MACE-MPA-0 (machine-learned potential) predicts that Ru3NbTaZr [P4mm, No. 99] has an atomic volume of 16.7 Å³ per atom.
r2SCAN+rVV10 gives Rh2W3Ta [Cmmm, No. 65] a theoretical electronic band gap of 0.00 eV.
PBEsol gives BiPdBaO6 [P312, No. 149] an atomic volume of 16.0 Å³ per atom.
r²SCAN predicts that CdScAsSe [R3m] has a static k value of 11.3.
HSE06 predicts that Ir3EuB2 [P6/mmm, No. 191] has a D(E) averaged from about 0.2 eV below to about 0.2 eV above EF of 0.151 states/eV per atom, an electron spin polarization in an energy window around EF of 19.30 %, a Voigt–Reuss–Hill shear modulus of 149.7 GPa, a modulus of elasticity (Hill average) of 373.4 GPa, a C11 of 439.5 GPa and a C12 of 150.7 GPa.
r²SCAN gives Zn2Cd2STe3 [C2] an atomic volume of 29.1 Å³ per atom.
PBEsol0+SOC gives Zn3Hg2Mg2Te7 [R3m, No. 160] a theoretical electronic band gap of 1.58 eV.
r²SCAN predicts that SrMo2O4 [I41/amd] has a directional harmonic mean hole mass ⟨1/mh*⟩⁻¹ of 1.164 m_e and a highest spin moment of any atom of 1.743 Bohr magnetons.